First-principles data

| Crystal | Symmetry | Case | Method | Result |
|---|---|---|---|---|
| Rh5Al3 | Cmmm, #65 | (010) in-plane biaxial strain of +2% | PBEsol | density of states within about 0.2 eV of the Fermi energy 0.691 states/eV per atom; elastic strain energy 10.93 meV per atom; mean in-plane normal stress in the tension-positive convention 6.145 GPa |
| BaAuSn | P-6m2, #187 | - | PBEsol+D3(BJ) | density of states within about 0.2 eV of the Fermi energy 0.482 states/eV per atom; mean Fermi speed 5.018 10⁵ m/s |